Task: estimate the r²SCAN result for HfZr₃WC₅ (R3m).
Answer: lattice constant a 3.263 Å and lattice constant c 40.04 Å

Task: estimate the GAM result for Mg₅Rh₆Sn (C2/m).
Answer: density of electronic states g(E) within roughly 0.4 eV on either side of the Fermi level 0.528 states/eV per atom

Task: estimate the PET-OMat-S (machine-learned potential) result for a W substitutional on Hf (W_Hf) in HfMnAu₄ (P4/mmm) (1 in 4).
Answer: substitution energy 3.2 eV

Task: estimate the PBEsol+SOC result for a (010) film of Zr2O (about 8 Å thick).
Answer: density of electronic states g(E) within roughly 0.2 eV on either side of the Fermi level 1.204 states/eV per atom